According to r2SCAN+rVV10, the 189Os Mössbauer spectrum of Os2OCl8 (space group C2/m) has an electric quadrupole interaction parameter eQV_zz for osmium of 12.35 mm/s, an electric field gradient V$_{zz}$ at Os of 17.3 ×10²¹ V/m² and an Os-site field-gradient asymmetry parameter of 0.88.

At the r2SCAN level, 189Os Mössbauer spectroscopy of RbUOsO$_6$ (space group Imma, no. 74) shows an electric quadrupole interaction parameter eQV_zz for osmium of -13.49 mm/s, an electric field gradient V$_{zz}$ at Os of -18.9 ×10²¹ V/m² and an Os-site field-gradient asymmetry parameter of 0.12.

At the r2SCAN+rVV10 level, 189Os Mössbauer spectroscopy of (NO$_2$)OsF$_6$ (space group Cmmm, no. 65) shows an electric quadrupole interaction parameter eQV_zz for osmium of -4.02 mm/s, an electric field gradient V$_{zz}$ at Os of -5.64 ×10²¹ V/m² and an Os-site field-gradient asymmetry parameter of 0.69.

At the r2SCAN level, 189Os Mössbauer spectroscopy of filled skutterudite PrOs$_4$Sb$_{12}$ shows an electric quadrupole interaction parameter eQV_zz for osmium of 9.86 mm/s, an electric field gradient V$_{zz}$ at Os of 13.8 ×10²¹ V/m² and an Os-site field-gradient asymmetry parameter of 0.00.

At the r2SCAN level, 189Os Mössbauer spectroscopy of KNiOs$_2$O$_8$ (space group C2/m, no. 12) shows an electric quadrupole interaction parameter eQV_zz for osmium of -7.63 mm/s, an electric field gradient V$_{zz}$ at Os of -10.7 ×10²¹ V/m² and an Os-site field-gradient asymmetry parameter of 0.51.

At the r2SCAN level, 189Os Mössbauer spectroscopy of Ba$_2$SrOsO$_6$ (space group I4/m, no. 87) shows an electric quadrupole interaction parameter eQV_zz for osmium of -12.25 mm/s, an electric field gradient V$_{zz}$ at Os of -17.2 ×10²¹ V/m² and an Os-site field-gradient asymmetry parameter of 0.00.

According to r2SCAN, the 189Os Mössbauer spectrum of PbOs(PO4)2 (space group C2/m) has an electric quadrupole interaction parameter eQV_zz for osmium of -24.92 mm/s, an electric field gradient V$_{zz}$ at Os of -35.0 ×10²¹ V/m² and an Os-site field-gradient asymmetry parameter of 0.63.

According to r2SCAN, the 189Os Mössbauer spectrum of OsSbSe (space group P21/c) has an electric quadrupole interaction parameter eQV_zz for osmium of -9.23 mm/s, an electric field gradient V$_{zz}$ at Os of -13.0 ×10²¹ V/m² and an Os-site field-gradient asymmetry parameter of 0.13.

According to r2SCAN, 189Os Mössbauer spectroscopy of BaOsO$_5$ (space group Imm2, no. 44) has an electric quadrupole interaction parameter eQV_zz for osmium of 39.78 mm/s, an electric field gradient V$_{zz}$ at Os of 55.9 ×10²¹ V/m² and an Os-site field-gradient asymmetry parameter of 0.05.

At the r2SCAN level, 189Os Mössbauer spectroscopy of Ba$_2$PdOsO$_6$ (space group C2/m, no. 12) shows an electric quadrupole interaction parameter eQV_zz for osmium of -23.75 mm/s, an electric field gradient V$_{zz}$ at Os of -33.3 ×10²¹ V/m² and an Os-site field-gradient asymmetry parameter of 0.02.

According to r2SCAN, 189Os Mössbauer spectroscopy of PrOs$_2$ (space group Fd-3m, no. 227) has an electric quadrupole interaction parameter eQV_zz for osmium of -16.60 mm/s, an electric field gradient V$_{zz}$ at Os of -23.3 ×10²¹ V/m² and an Os-site field-gradient asymmetry parameter of 0.00.

According to r2SCAN, the 189Os Mössbauer spectrum of BiScOsO6 (space group P-31c) has an electric quadrupole interaction parameter eQV_zz for osmium of -0.17 mm/s, an electric field gradient V$_{zz}$ at Os of -0.25 ×10²¹ V/m² and an Os-site field-gradient asymmetry parameter of 0.00.

At the r2SCAN level, 189Os Mössbauer spectroscopy of Ca$_2$CdOsO$_6$ (space group R3, no. 146) shows an electric quadrupole interaction parameter eQV_zz for osmium of 12.71 mm/s, an electric field gradient V$_{zz}$ at Os of 17.9 ×10²¹ V/m² and an Os-site field-gradient asymmetry parameter of 0.00.

According to r2SCAN+rVV10, the 189Os Mössbauer spectrum of OsBr2Cl8 (space group C2/m) has an electric quadrupole interaction parameter eQV_zz for osmium of 13.05 mm/s, an electric field gradient V$_{zz}$ at Os of 18.3 ×10²¹ V/m² and an Os-site field-gradient asymmetry parameter of 0.29.

According to r2SCAN, 189Os Mössbauer spectroscopy of LiMg$_2$OsH$_7$ (space group P6$_3$/mmc, no. 194) has an electric quadrupole interaction parameter eQV_zz for osmium of -0.16 mm/s, an electric field gradient V$_{zz}$ at Os of -0.23 ×10²¹ V/m² and an Os-site field-gradient asymmetry parameter of 0.00.

According to r2SCAN, 189Os Mössbauer spectroscopy of BaCrOsO$_6$ (space group P312, no. 149) has an electric quadrupole interaction parameter eQV_zz for osmium of -16.19 mm/s, an electric field gradient V$_{zz}$ at Os of -22.7 ×10²¹ V/m² and an Os-site field-gradient asymmetry parameter of 0.00.

At the r2SCAN level, 189Os Mössbauer spectroscopy of Ba$_4$Os$_6$O$_{18}$Cl (space group I23, no. 197) shows an electric quadrupole interaction parameter eQV_zz for osmium of 7.81 mm/s, an electric field gradient V$_{zz}$ at Os of 11.0 ×10²¹ V/m² and an Os-site field-gradient asymmetry parameter of 0.10.

At the r2SCAN level, the Mössbauer signal from 99Ru nuclei in BaRuV₂O₈ (space group C2/m, No. 12) shows an electric quadrupole interaction parameter eQV_zz for ruthenium of 1.10 mm/s, an electric field gradient V$_{zz}$ at Ru of 14.2 ×10²¹ V/m² and a Ru-site field-gradient asymmetry parameter of 0.23.

At the r2SCAN level, 189Os Mössbauer spectroscopy of Y$_5$Os$_4$Ge$_{10}$ (space group P4/mbm, no. 127) shows an electric quadrupole interaction parameter eQV_zz for osmium of -6.64 mm/s, an electric field gradient V$_{zz}$ at Os of -9.32 ×10²¹ V/m² and an Os-site field-gradient asymmetry parameter of 0.85.

According to r2SCAN, 189Os Mössbauer spectroscopy of LiOsWO$_6$ (space group P4$_2$nm, no. 102) has an electric quadrupole interaction parameter eQV_zz for osmium of 4.35 mm/s, an electric field gradient V$_{zz}$ at Os of 6.11 ×10²¹ V/m² and an Os-site field-gradient asymmetry parameter of 0.22.

According to r2SCAN, 189Os Mössbauer spectroscopy of K$_3$DyOs$_2$O$_9$ (space group P-3m1, no. 164) has an electric quadrupole interaction parameter eQV_zz for osmium of -0.93 mm/s, an electric field gradient V$_{zz}$ at Os of -1.30 ×10²¹ V/m² and an Os-site field-gradient asymmetry parameter of 0.00.

According to r2SCAN, 189Os Mössbauer spectroscopy of Ti$_5$Os$_2$ (space group R-3m, no. 166) has an electric quadrupole interaction parameter eQV_zz for osmium of -0.65 mm/s, an electric field gradient V$_{zz}$ at Os of -0.91 ×10²¹ V/m² and an Os-site field-gradient asymmetry parameter of 0.00.

At the r2SCAN level, 189Os Mössbauer spectroscopy of K$_2$OsCdH$_6$ (space group P-3m1, no. 164) shows an electric quadrupole interaction parameter eQV_zz for osmium of 13.19 mm/s, an electric field gradient V$_{zz}$ at Os of 18.5 ×10²¹ V/m² and an Os-site field-gradient asymmetry parameter of 0.00.

At the r2SCAN+rVV10 level, 121Sb Mössbauer spectroscopy of tetradymite-type Sb$_2$Te$_2$Se shows an electric quadrupole interaction parameter eQV_zz for antimony of 0.22 mm/s, an electric field gradient V$_{zz}$ at Sb of -0.51 ×10²¹ V/m² and a Sb-site field-gradient asymmetry parameter of 0.00.